Simulation summary

- S1 Sb4 Se4 Te1 (C2/m): BEEF-vdW theoretical band gap Eg 0.38 eV